Compound; System; Functional; Remark; Adsorption energy before reaction (negative if bound) [eV]; Reaction energy (from the separated reactants to the separated products) [eV]; Reaction energy (from the separated reactants to the adsorbed products, before desorption) [eV]; Desorption energy of the gaseous product [eV]
hydrogen-passivated Ge(100)-2×1 surface with one hydrogen atom on each dimer atom; etch step (*Ge)2(*GeH)Ge• + CF4(g) → (*Ge)2(*GeH)GeF + CF3(g) (the dangling bond taking F from CF4), 1.28 nm² surface cell; rev-vdW-DF2//r²SCAN+rVV10; not checked against measurements; -0.16; 0.73; 0.60; 0.13